amorphous InGaZnO4 (cooled at 3 K/ps), O atom (of a hydroxyl; neighbours Ga at 1.95 Å (which has 5 O), In at 2.12 Å (6 O); H at 0.982 Å; 0.98 Å from the defect) at interstitial H (charge +1; as a hydroxyl; nearest metals Ga at 2.3 Å, Ga at 2.6 Å, In at 2.8 Å, Zn at 2.9 Å and In at 3.0 Å) by LAK with a full core hole on r²SCAN geometries (remark: such values missed their lab check; a learned potential made the glass; includes a lasting rearrangement of the glass) → O K-edge NEXAFS onset shift referenced to the same atom without the defect 1.89 eV, defect-induced shift of the same atom's O K-edge absorption centroid 1.35 eV
amorphous GaZnO_x (Ga/Zn = 1/1), O atom (neighbours Ga at 1.91 Å (which has 5 O), Zn at 2.01 Å (5 O), Zn at 2.06 Å (4 O), Zn at 2.07 Å (4 O); 2.72 Å from the defect) at an O vacancy (charge 0; the missing O was bonded to 2 Ga and 1 Zn; nearest metals Ga at 1.5 Å, Ga at 1.6 Å, Zn at 2.3 Å, Zn at 3.3 Å and Ga at 3.6 Å) by LAK with a full core hole on r²SCAN geometries (remark: such values missed their lab check; a learned potential made the glass) → O K-edge NEXAFS onset shift referenced to the same atom without the defect -0.54 eV, defect-induced shift of the same atom's O K-edge absorption centroid -0.09 eV
amorphous InGaO_x (In/Ga = 1/2), O atom (of a hydroxyl; neighbours Ga at 1.87 Å (which has 4 O), Ga at 1.96 Å (6 O); H at 0.976 Å; 0.98 Å from the defect) at interstitial H (charge +1; as a hydroxyl; nearest metals Ga at 2.4 Å, Ga at 2.5 Å, In at 3.0 Å, Ga at 3.2 Å and Ga at 3.3 Å) by r²SCAN with a full core hole (remark: such values missed their lab check; a learned potential made the glass; includes a lasting rearrangement of the glass) → O K-edge NEXAFS onset shift referenced to the same atom without the defect 2.22 eV, defect-induced shift of the same atom's O K-edge absorption centroid 0.92 eV
amorphous InZnO_x (In/Zn = 1/2), O atom (neighbours Zn at 1.89 Å (which has 3 O), Zn at 1.96 Å (4 O), Zn at 2.00 Å (4 O), Zn at 2.05 Å (4 O); 3.11 Å from the defect) at an O vacancy (charge 0; the missing O was bonded to 2 In and 2 Zn; nearest metals In at 1.5 Å, Zn at 1.9 Å, Zn at 2.4 Å, In at 2.5 Å and Zn at 2.9 Å) by r²SCAN with half a core hole (remark: such values missed their lab check; a learned potential made the glass; includes a lasting rearrangement of the glass) → O K-edge NEXAFS onset shift referenced to the same atom without the defect -0.46 eV, defect-induced shift of the same atom's O K-edge absorption centroid -0.06 eV
amorphous GaZnO_x (Ga/Zn = 1/5), O atom (neighbours Ga at 1.82 Å (which has 4 O), Zn at 1.93 Å (4 O), Zn at 1.96 Å (3 O); 2.5 Å from the defect) at an O vacancy (charge 0; the missing O was bonded to 1 Ga and 3 Zn; nearest metals Zn at 1.5 Å, Zn at 1.6 Å, Zn at 1.6 Å, Ga at 2.6 Å and Zn at 3.2 Å) by r²SCAN with a full core hole (remark: such values missed their lab check; a learned potential made the glass) → O K-edge NEXAFS onset shift referenced to the same atom without the defect -0.59 eV, defect-induced shift of the same atom's O K-edge absorption centroid 0.08 eV
amorphous 4:2:3 indium-gallium-zinc oxide, O atom (of a hydroxyl; neighbours Zn at 1.98 Å (which has 4 O), In at 2.17 Å (5 O), In at 2.58 Å (5 O); H at 0.982 Å; 0.98 Å from the defect) at interstitial H (charge +1; as a hydroxyl; nearest metals Zn at 2.5 Å, In at 2.6 Å, In at 2.9 Å, In at 3.1 Å and Ga at 3.2 Å) by r²SCAN with half a core hole (remark: such values missed their lab check; a learned potential made the glass) → O K-edge NEXAFS onset shift referenced to the same atom without the defect 2.08 eV, defect-induced shift of the same atom's O K-edge absorption centroid 0.97 eV
amorphous 4:1:1 indium-gallium-zinc oxide, O atom (of a hydroxyl; neighbours Zn at 2.06 Å (which has 4 O), Zn at 2.15 Å (4 O), In at 2.25 Å (6 O); H at 0.973 Å; 0.97 Å from the defect) at interstitial H (charge +1; as a hydroxyl; nearest metals Zn at 2.4 Å, Zn at 2.5 Å, In at 2.6 Å, Ga at 2.6 Å and Ga at 2.8 Å) by r²SCAN with half a core hole (remark: such values missed their lab check; a learned potential made the glass) → O K-edge NEXAFS onset shift referenced to the same atom without the defect 2.59 eV, defect-induced shift of the same atom's O K-edge absorption centroid 1.12 eV
amorphous GaZnO_x (Ga/Zn = 1/2), O atom (neighbours Ga at 1.84 Å (which has 4 O), Zn at 1.87 Å (4 O), Zn at 1.99 Å (4 O); 2.63 Å from the defect) at an O vacancy (charge +2; the missing O was bonded to 1 Ga and 2 Zn; nearest metals Zn at 2.1 Å, Ga at 2.5 Å, Zn at 2.5 Å, Ga at 2.6 Å and Ga at 3.7 Å) by LAK with a full core hole on r²SCAN geometries (remark: such values missed their lab check; a learned potential made the glass) → O K-edge NEXAFS onset shift referenced to the same atom without the defect 0.06 eV, defect-induced shift of the same atom's O K-edge absorption centroid -0.13 eV
amorphous In-Zn oxide (In:Zn = 2:1), O atom (neighbours Zn at 2.05 Å (which has 4 O), In at 2.05 Å (5 O), Zn at 2.07 Å (4 O), In at 2.28 Å (5 O); 2.5 Å from the defect) at an O vacancy (charge +2; the missing O was bonded to 1 In and 3 Zn; nearest metals Zn at 2.0 Å, Zn at 2.0 Å, Zn at 2.3 Å, In at 2.7 Å and In at 3.3 Å) by LAK with a full core hole on r²SCAN geometries (remark: such values missed their lab check; a learned potential made the glass) → O K-edge NEXAFS onset shift referenced to the same atom without the defect -0.47 eV, defect-induced shift of the same atom's O K-edge absorption centroid -0.04 eV
Ga₂O₃ in the amorphous state, O atom (of a hydroxyl; neighbours Ga at 1.88 Å (which has 4 O), Ga at 1.94 Å (5 O); H at 0.976 Å; 0.98 Å from the defect) at interstitial H (charge +1; as a hydroxyl; nearest metals Ga at 2.4 Å, Ga at 2.5 Å, Ga at 3.0 Å, Ga at 3.1 Å and Ga at 3.2 Å) by r²SCAN with a full core hole (remark: such values missed their lab check; a learned potential made the glass) → O K-edge NEXAFS onset shift referenced to the same atom without the defect 2.71 eV, defect-induced shift of the same atom's O K-edge absorption centroid 1.01 eV
amorphous In-Ga-Zn oxide (In:Ga:Zn = 2:1:1), O atom (neighbours Zn at 1.91 Å (which has 4 O), In at 2.09 Å (5 O), In at 2.16 Å (6 O), Ga at 2.31 Å (4 O); 2.34 Å from the defect) at an O vacancy (charge 0; the missing O was bonded to 1 In, 1 Ga and 2 Zn; nearest metals In at 1.5 Å, Ga at 1.8 Å, Zn at 1.8 Å, Zn at 2.8 Å and Ga at 3.7 Å) by r²SCAN with half a core hole (remark: such values missed their lab check; a learned potential made the glass) → O K-edge NEXAFS onset shift referenced to the same atom without the defect -0.64 eV, defect-induced shift of the same atom's O K-edge absorption centroid -0.48 eV
amorphous InGaO_x (In/Ga = 1/5), O atom (neighbours Ga at 1.88 Å (which has 4 O), Ga at 1.89 Å (4 O), Ga at 1.98 Å (4 O); 2.21 Å from the defect) at an O vacancy (charge +2; the missing O was bonded to 1 In and 2 Ga; nearest metals Ga at 2.1 Å, Ga at 2.4 Å, In at 2.5 Å, Ga at 3.6 Å and Ga at 3.6 Å) by r²SCAN with a full core hole (remark: such values missed their lab check; a learned potential made the glass; includes a lasting rearrangement of the glass) → O K-edge NEXAFS onset shift referenced to the same atom without the defect 0.90 eV, defect-induced shift of the same atom's O K-edge absorption centroid -0.13 eV
amorphous InGaO_x (In/Ga = 2/1), O atom (neighbours Ga at 1.86 Å (which has 4 O), Ga at 2.08 Å (4 O), In at 2.13 Å (5 O), In at 2.47 Å (6 O); 2.46 Å from the defect) at an O vacancy (charge 0; the missing O was bonded to 1 In and 2 Ga; nearest metals In at 1.8 Å, Ga at 1.8 Å, Ga at 2.7 Å, Ga at 3.0 Å and In at 3.6 Å) by LAK with a full core hole on r²SCAN geometries (remark: such values missed their lab check; a learned potential made the glass; the structure isn't a minimum in HSE06; it may ionize in a larger cell) → O K-edge NEXAFS onset shift referenced to the same atom without the defect -0.43 eV, defect-induced shift of the same atom's O K-edge absorption centroid -0.26 eV
In₂O₃ in the amorphous state, O atom (neighbours In at 2.15 Å (which has 5 O), In at 2.16 Å (6 O), In at 2.25 Å (4 O), In at 2.34 Å (5 O); 2.33 Å from the defect) at an O vacancy (charge 0; the missing O was bonded to 4 In; nearest metals In at 1.7 Å, In at 2.2 Å, In at 2.3 Å, In at 2.6 Å and In at 3.8 Å) by r²SCAN with a full core hole (remark: such values missed their lab check; a learned potential made the glass; it may ionize in a larger cell; includes a lasting rearrangement of the glass) → O K-edge NEXAFS onset shift referenced to the same atom without the defect -0.51 eV, defect-induced shift of the same atom's O K-edge absorption centroid -0.38 eV
amorphous 1:4:1 indium-gallium-zinc oxide, O atom (of a hydroxyl; neighbours Ga at 1.91 Å (which has 4 O), Zn at 2.19 Å (4 O), In at 2.37 Å (6 O); H at 0.989 Å; 0.99 Å from the defect) at interstitial H (charge +1; as a hydroxyl; nearest metals Ga at 2.3 Å, Zn at 2.3 Å, Ga at 2.4 Å, Ga at 2.5 Å and In at 2.8 Å) by LAK with a full core hole on r²SCAN geometries (remark: such values missed their lab check; a learned potential made the glass) → O K-edge NEXAFS onset shift referenced to the same atom without the defect 2.11 eV, defect-induced shift of the same atom's O K-edge absorption centroid 1.04 eV
amorphous 5:1:6 indium-gallium-zinc oxide, O atom (neighbours Zn at 2.02 Å (which has 4 O), Ga at 2.07 Å (5 O), Zn at 2.10 Å (4 O), In at 2.21 Å (5 O); 3.83 Å from the defect) at an O vacancy (charge +2; the missing O was bonded to 4 Zn; nearest metals Zn at 2.0 Å, Zn at 2.1 Å, Zn at 2.1 Å, Zn at 2.3 Å and Ga at 3.3 Å) by LAK with a full core hole on r²SCAN geometries (remark: such values missed their lab check; a learned potential made the glass) → O K-edge NEXAFS onset shift referenced to the same atom without the defect -0.79 eV, defect-induced shift of the same atom's O K-edge absorption centroid 0.37 eV
amorphous InZnO_x (In/Zn = 5/1), O atom (neighbours Zn at 2.01 Å (which has 3 O), In at 2.05 Å (6 O), Zn at 2.09 Å (4 O), In at 2.18 Å (6 O); 2.76 Å from the defect) at an O vacancy (charge 0; the missing O was bonded to 1 In and 2 Zn; nearest metals Zn at 1.6 Å, Zn at 1.6 Å, In at 1.8 Å, In at 3.1 Å and In at 3.6 Å) by r²SCAN with a full core hole (remark: such values missed their lab check; a learned potential made the glass) → O K-edge NEXAFS onset shift referenced to the same atom without the defect -0.15 eV, defect-induced shift of the same atom's O K-edge absorption centroid -0.01 eV
amorphous 2:1:3 indium-gallium-zinc oxide, O atom (neighbours Zn at 1.90 Å (which has 2 O), Zn at 1.96 Å (4 O), Zn at 2.03 Å (5 O), Zn at 2.08 Å (4 O); 2.83 Å from the defect) at an O vacancy (charge 0; the missing O was bonded to 1 In and 2 Zn; nearest metals Zn at 1.2 Å, In at 1.8 Å, Zn at 2.5 Å, Zn at 3.3 Å and Zn at 3.3 Å) by r²SCAN with half a core hole (remark: such values missed their lab check; a learned potential made the glass) → O K-edge NEXAFS onset shift referenced to the same atom without the defect -0.55 eV, defect-induced shift of the same atom's O K-edge absorption centroid -0.09 eV
amorphous Ga-Zn oxide (Ga:Zn = 2:1), O atom (of those within 4 Å) whose 1s level changes most at an O vacancy (charge +2) by r²SCAN with a full core hole (remark: such values missed their lab check; a learned potential made the glass; some sites include a lasting rearrangement of the glass) → O K-edge onset shift relative to the same atom without the defect, averaged over 34 sites 0.01 eV, O K-edge absorption onset shift relative to the same atom without the defect, minimum over 34 sites -1.34 eV, defect-induced shift of the O K-edge XAS onset for the same atom (highest of 34 sites) 0.67 eV, SD (1σ) of the shift in O K-edge XANES onset energy over 34 sites 0.44 eV, avg. O K-edge XAS ΔE_onset (14 sites bonded to 2 Ga + 1 Zn, ref. same atom without defect) -0.02 eV, avg. O K-edge XAS ΔE_onset (3 sites bonded to 2 Ga + 2 Zn, ref. same atom without defect) 0.41 eV
amorphous 1:3:6 indium-gallium-zinc oxide, O atom (neighbours Zn at 1.91 Å (which has 4 O), In at 2.09 Å (5 O), In at 2.10 Å (5 O); 1.72 Å from the defect) at an O vacancy (charge +2; the missing O was bonded to 3 In and 1 Zn; nearest metals Zn at 2.4 Å, In at 2.4 Å, In at 2.5 Å, In at 2.7 Å and In at 2.9 Å) by r²SCAN with half a core hole (remark: such values missed their lab check; a learned potential made the glass; includes a lasting rearrangement of the glass) → O K-edge NEXAFS onset shift referenced to the same atom without the defect -0.68 eV, defect-induced shift of the same atom's O K-edge absorption centroid 0.34 eV
amorphous InZnO_x (In/Zn = 1/5), O atom (neighbours Zn at 1.98 Å (which has 4 O), In at 2.05 Å (4 O), In at 2.07 Å (5 O); 2.35 Å from the defect) at an O vacancy (charge +2; the missing O was bonded to 2 In and 2 Zn; nearest metals In at 2.4 Å, In at 2.5 Å, Zn at 2.6 Å, Zn at 2.6 Å and Zn at 3.4 Å) by r²SCAN with half a core hole (remark: such values missed their lab check; a learned potential made the glass) → O K-edge NEXAFS onset shift referenced to the same atom without the defect 0.02 eV, defect-induced shift of the same atom's O K-edge absorption centroid -0.14 eV
amorphous 1:3:2 indium-gallium-zinc oxide, O atom (of those within 4 Å) whose 1s level changes most at an O vacancy (charge +2) by LAK with a full core hole on r²SCAN geometries (remark: such values missed their lab check; a learned potential made the glass; some sites include a lasting rearrangement of the glass) → avg. O K-edge XAS ΔE_onset (5 sites bonded to 1 In + 2 Ga, ref. same atom without defect) -0.30 eV, O K-edge XANES onset-energy shift relative to the defect-free host at the same atom, averaged over the 6 sites coordinated by 1 In, 2 Ga and 1 Zn 0.20 eV, O K-edge XANES onset-energy shift relative to the defect-free host at the same atom, averaged over the 3 sites coordinated by 1 In, 1 Ga and 1 Zn -0.70 eV, O K-edge XANES onset-energy shift relative to the defect-free host at the same atom, averaged over the 3 sites coordinated by 1 In, 1 Ga and 2 Zn -0.03 eV
amorphous 3:2:1 indium-gallium-zinc oxide, O atom (neighbours Ga at 1.88 Å (which has 4 O), Zn at 2.07 Å (4 O), In at 2.10 Å (4 O), Zn at 2.49 Å (5 O); 2.48 Å from the defect) at an O vacancy (charge +2; the missing O was bonded to 1 In, 1 Ga and 2 Zn; nearest metals In at 2.2 Å, Zn at 2.3 Å, Ga at 2.5 Å, Zn at 2.6 Å and In at 3.6 Å) by r²SCAN with a full core hole (remark: such values missed their lab check; a learned potential made the glass; includes a lasting rearrangement of the glass) → O K-edge NEXAFS onset shift referenced to the same atom without the defect -0.05 eV, defect-induced shift of the same atom's O K-edge absorption centroid -0.39 eV
amorphous 1:1:2 indium-gallium-zinc oxide, O atom (neighbours Ga at 1.79 Å (which has 4 O), Zn at 1.97 Å (4 O), In at 2.06 Å (5 O); 2.7 Å from the defect) at an O vacancy (charge +2; the missing O was bonded to 2 Ga and 1 Zn; nearest metals Zn at 2.6 Å, Ga at 2.9 Å, Ga at 3.0 Å, Zn at 3.1 Å and Zn at 3.2 Å) by LAK with a full core hole on r²SCAN geometries (remark: such values missed their lab check; a learned potential made the glass; includes a lasting rearrangement of the glass) → O K-edge NEXAFS onset shift referenced to the same atom without the defect 0.02 eV, defect-induced shift of the same atom's O K-edge absorption centroid -0.13 eV
amorphous 2:3:1 indium-gallium-zinc oxide, O atom (neighbours Ga at 1.81 Å (which has 4 O), Ga at 1.86 Å (4 O), In at 2.12 Å (6 O); 2.06 Å from the defect) at an O vacancy (charge +2; the missing O was bonded to 1 In and 2 Ga; nearest metals Ga at 2.3 Å, Ga at 2.4 Å, In at 2.6 Å, Zn at 2.8 Å and Ga at 3.1 Å) by LAK with a full core hole on r²SCAN geometries (remark: such values missed their lab check; a learned potential made the glass; includes a lasting rearrangement of the glass) → O K-edge NEXAFS onset shift referenced to the same atom without the defect 0.31 eV, defect-induced shift of the same atom's O K-edge absorption centroid -0.20 eV
amorphous InGaO_x (In/Ga = 1/1), O atom (neighbours Ga at 1.87 Å (which has 4 O), Ga at 1.99 Å (5 O), In at 2.06 Å (4 O); 3.91 Å from the defect) at an O vacancy (charge 0; the missing O was bonded to 3 Ga; nearest metals Ga at 1.4 Å, Ga at 1.9 Å, Ga at 2.3 Å, In at 3.4 Å and Ga at 3.7 Å) by LAK with a full core hole on r²SCAN geometries (remark: such values missed their lab check; a learned potential made the glass) → O K-edge NEXAFS onset shift referenced to the same atom without the defect -0.41 eV, defect-induced shift of the same atom's O K-edge absorption centroid 0.32 eV
amorphous Ga-Zn oxide (Ga:Zn = 5:1), O atom (of a hydroxyl; neighbours Ga at 1.90 Å (which has 4 O), Zn at 1.97 Å (4 O); H at 1.032 Å; 1.03 Å from the defect) at interstitial H (charge +1; as a hydroxyl; nearest metals Ga at 2.3 Å, Zn at 2.3 Å, Ga at 2.7 Å, Ga at 3.0 Å and Ga at 3.6 Å) by r²SCAN with half a core hole (remark: such values missed their lab check; a learned potential made the glass) → O K-edge NEXAFS onset shift referenced to the same atom without the defect 1.14 eV, defect-induced shift of the same atom's O K-edge absorption centroid 1.52 eV
amorphous 1:1:4 indium-gallium-zinc oxide, hydroxyl's O at interstitial H (charge +1) by r²SCAN with a full core hole (remark: such values missed their lab check; a learned potential made the glass; most sites include a lasting rearrangement of the glass) → avg. O K-edge XAS ΔE_onset (4 sites bonded to 1 Ga + 2 Zn, ref. same atom without defect) 1.78 eV, avg. O K-edge XAS ΔE_onset (6 sites bonded to 1 In + 2 Zn, ref. same atom without defect) 1.86 eV, average defect-induced shift in the absorption onset of the O K edge, same atom with and without the defect, for the 5 absorbing sites bonded to 3 Zn 1.76 eV, average shift in the center of gravity of the O K-edge absorption spectrum relative to the same atom without the defect (23 sites) 0.91 eV, O K-edge XANES centroid shift vs. the same atom without the defect (min of 23 sites) 0.41 eV, shift of the intensity-weighted mean energy of the oxygen K-edge absorption from the same atom's defect-free value, maximum over 23 sites 1.45 eV
amorphous InZnO_x (In/Zn = 1/1), O atom (of a hydroxyl; neighbours Zn at 1.90 Å (which has 4 O), Zn at 2.03 Å (4 O), In at 2.35 Å (5 O); H at 1.002 Å; 1.0 Å from the defect) at interstitial H (charge +1; as a hydroxyl; nearest metals Zn at 2.5 Å, Zn at 2.5 Å, In at 2.7 Å, In at 3.0 Å and In at 3.0 Å) by r²SCAN with half a core hole (remark: such values missed their lab check; a learned potential made the glass) → O K-edge NEXAFS onset shift referenced to the same atom without the defect 2.42 eV, defect-induced shift of the same atom's O K-edge absorption centroid 1.48 eV
amorphous InZnO_x (In/Zn = 1/3), O atom (neighbours Zn at 1.89 Å (which has 3 O), Zn at 2.07 Å (4 O), In at 2.17 Å (6 O), In at 2.26 Å (5 O); 2.56 Å from the defect) at an O vacancy (charge +2; the missing O was bonded to 1 In and 3 Zn; nearest metals Zn at 2.2 Å, Zn at 2.2 Å, In at 2.6 Å, Zn at 2.6 Å and Zn at 3.5 Å) by r²SCAN with half a core hole (remark: such values missed their lab check; a learned potential made the glass) → O K-edge NEXAFS onset shift referenced to the same atom without the defect 0.09 eV, defect-induced shift of the same atom's O K-edge absorption centroid 0.17 eV
amorphous 1:2:1 indium-gallium-zinc oxide, O atom (of a hydroxyl; neighbours Ga at 2.03 Å (which has 5 O), Zn at 2.04 Å (4 O), In at 2.16 Å (6 O); H at 0.994 Å; 0.99 Å from the defect) at interstitial H (charge +1; as a hydroxyl; nearest metals Zn at 2.4 Å, Ga at 2.5 Å, In at 2.7 Å, Zn at 2.8 Å and Zn at 2.9 Å) by LAK with a full core hole on r²SCAN geometries (remark: such values missed their lab check; a learned potential made the glass) → O K-edge NEXAFS onset shift referenced to the same atom without the defect 1.93 eV, defect-induced shift of the same atom's O K-edge absorption centroid 0.82 eV